DFT results

r2SCAN meta-GGA gives the (01-12) surface of Ca7Nb2O12 (space group R32) a ΔE_ads of undissociated H₂ at the r²SCAN level of -0.18 eV. r2SCAN meta-GGA gives the (110) surface of LiRhCdSn (space group F-43m) a ΔE_ads of undissociated H₂ at the r²SCAN level of -0.28 eV. r2SCAN meta-GGA gives a (111)-oriented surface of CeSnGe (space group Cmcm, no. 63) a ΔE_ads of undissociated H₂ at the r²SCAN level of -0.17 eV. r2SCAN meta-GGA predicts that a (010)-oriented surface of gamma-ZrNiH₃ has a ΔE_ads of undissociated H₂ at the r²SCAN level of -0.28 eV. r2SCAN meta-GGA gives the (01-18) surface of Ca16Bi12Sc15NbS20 (space group R3m) a ΔE_ads of undissociated H₂ at the r²SCAN level of -0.32 eV. r2SCAN meta-GGA gives a (111)-oriented surface of Li₂PtSi (space group F4̄3m, no. 216) a ΔE_ads of undissociated H₂ at the r²SCAN level of -0.06 eV. r2SCAN meta-GGA gives a (101)-oriented surface of marcasite ruthenium diphosphide a ΔE_ads of undissociated H₂ at the r²SCAN level of -0.51 eV. r2SCAN meta-GGA predicts that a (101)-oriented surface of Ba₃GeO₅ (space group P4/ncc, no. 130) has a ΔE_ads of undissociated H₂ at the r²SCAN level of -0.14 eV. r2SCAN meta-GGA predicts that a (0001)-oriented surface of Zr₅C₄ (space group R3̄m, no. 166) has a ΔE_ads of undissociated H₂ at the r²SCAN level of -0.17 eV. r2SCAN meta-GGA predicts that a (001)-oriented surface of Ni₂₆Bi₁₅S₁₆ (space group P1, no. 1) has a ΔE_ads of undissociated H₂ at the r²SCAN level of -0.69 eV. r2SCAN meta-GGA predicts that a (100)-oriented surface of olivine magnesium orthosilicate has a ΔE_ads of undissociated H₂ at the r²SCAN level of -0.18 eV. r2SCAN meta-GGA gives a (100)-oriented surface of pyrite-type cobalt phosphosulfide a ΔE_ads of undissociated H₂ at the r²SCAN level of -0.31 eV. r2SCAN meta-GGA gives a (100)-oriented surface of ZrZnGa₂₂As₂₄ (space group Imm2, no. 44) a ΔE_ads of undissociated H₂ at the r²SCAN level of -0.36 eV. r2SCAN meta-GGA gives a (102)-oriented surface of Mg₂SnGeAs₄ (space group I4̄2m, no. 121) a ΔE_ads of undissociated H₂ at the r²SCAN level of -0.10 eV. r2SCAN meta-GGA predicts that a (110)-oriented surface of Nb₅S₄ (space group I4/m, no. 87) has a ΔE_ads of undissociated H₂ at the r²SCAN level of -0.34 eV. r2SCAN meta-GGA gives the (110) surface of Mg2RhCuSb2 (space group I-42d) a ΔE_ads of undissociated H₂ at the r²SCAN level of -0.07 eV. r2SCAN meta-GGA gives the (010) surface of MoAlSi (space group Fdd2) a ΔE_ads of undissociated H₂ at the r²SCAN level of -0.78 eV. r2SCAN meta-GGA predicts that a (12̄2)-oriented surface of Ba₃LaCu₄OSe₄F₃ (space group P1̄, no. 2) has a ΔE_ads of undissociated H₂ at the r²SCAN level of -0.12 eV. r2SCAN meta-GGA gives the (01-12) surface of Mg8TiHg7 (space group R3m) a ΔE_ads of undissociated H₂ at the r²SCAN level of -0.35 eV. r2SCAN meta-GGA predicts that a (111)-oriented surface of LiIrGaAl (space group F4̄3m, no. 216) has a ΔE_ads of undissociated H₂ at the r²SCAN level of -0.08 eV. r2SCAN meta-GGA predicts that a (001)-oriented surface of SrRu₃O₆ (space group C2/m, no. 12) has a ΔE_ads of undissociated H₂ at the r²SCAN level of -0.19 eV. r2SCAN meta-GGA gives a (001)-oriented surface of SrReO₄ (space group I4₁/a, no. 88) a ΔE_ads of undissociated H₂ at the r²SCAN level of -0.10 eV. r2SCAN meta-GGA gives a (0001)-oriented surface of LiNiCuZnSb₂ (space group R3m, no. 160) a ΔE_ads of undissociated H₂ at the r²SCAN level of -0.06 eV. r2SCAN meta-GGA predicts that a (210)-oriented surface of scandium monosilicide (ScSi) (space group Pnma, no. 62) has a ΔE_ads of undissociated H₂ at the r²SCAN level of -0.25 eV. r2SCAN meta-GGA gives the (100) surface of La3MgO (space group Pm-3m) a ΔE_ads of undissociated H₂ at the r²SCAN level of -0.22 eV. r2SCAN meta-GGA predicts that a (112̄2)-oriented surface of Ni₂InSb (space group P6̄m2, no. 187) has a ΔE_ads of undissociated H₂ at the r²SCAN level of -0.36 eV. r2SCAN meta-GGA predicts that the (110) surface of Sc4SeS4 (space group C2221) has a ΔE_ads of undissociated H₂ at the r²SCAN level of -0.24 eV. r2SCAN meta-GGA predicts that a (001)-oriented surface of Sc₄TeSe₄ (space group I4/m, no. 87) has a ΔE_ads of undissociated H₂ at the r²SCAN level of -0.17 eV. r2SCAN meta-GGA predicts that a (101̄16)-oriented surface of SrLa₂Y₅NiBi₆S₂ (space group R3m, no. 160) has a ΔE_ads of undissociated H₂ at the r²SCAN level of -0.67 eV. r2SCAN meta-GGA predicts that a (001)-oriented surface of Ti₂GeSe (space group Pmma, no. 51) has a ΔE_ads of undissociated H₂ at the r²SCAN level of -0.32 eV. r2SCAN meta-GGA predicts that a (0001)-oriented surface of Ni₅Zn₃GaAs (space group R3m, no. 160) has a ΔE_ads of undissociated H₂ at the r²SCAN level of -0.52 eV. r2SCAN meta-GGA gives a (010)-oriented surface of Na₂MgGeO₄ (space group Pc, no. 7) a ΔE_ads of undissociated H₂ at the r²SCAN level of -0.14 eV.